Calculated properties

hydroxylated monoclinic HfO2(001), with 7.6 bridging OH per nm², surface Hf atom (bonded to 6 O, and to N of the adsorbate; 1.1 Å below the adsorbate-free surface's top heavy atom) beside intact adsorbed aniline, coverage 0.95 per nm² by HSE06 ΔSCF on r2SCAN+rVV10 geometries (remark: its lab check passed, but had no case like this; less sure for a transition metal in a compound) -> Hf 4f7/2 relative binding energy (substrate line set to zero) -0.13 eV